Computed values

Al at the Zn position complexed with an O vacancy in InGaZnO₄ (P2/m, no. 10) (ordered-cation model, O site with local environment In×3, Zn×1, mean 2.12 Å, N↑ − N↓ equivalent to 0 μB at q = +3 and 1 μB at q = +2) was studied in DD-r²SCAN (remark: one charge is never the lowest (negative U); the pair isn't bound at some charges; such barriers missed their lab check, and real ones can be far lower), where its height of the crossing point above the initial-state minimum in the configuration coordinate diagram, hole capture at q = +2 equals 1.01 eV.
Within HSE06 ΔSCF on r²SCAN+rVV10 geometries, an O atom (in C3H9O3Si; bonded to 2 O) of the adsorbed product of the step O-SiMe3* + O3 → O-SiMe2(OOOMe)* (earlier: SiMe3(NMe2) binds at O-H and loses NMe2 as HNMe2) on silanol-terminated SiO₂ (α-cristobalite, (101) face) with 4.9 single ≡Si–OH sites per nm² (surface concentration Γ = 0.61 nm⁻²) (remark: its lab check passed, but had no case like this; the product may have lower forms; less sure, as electrons probably drifted into a level that the hole pulls down) is found to have a binding energy E_b of the oxygen 1s level with respect to the vacuum level of the surface without adsorbates (calibrated to one measured line) of 541.17 eV and an E_B(O 1s) − E_B(substrate O 1s) of 3.22 eV.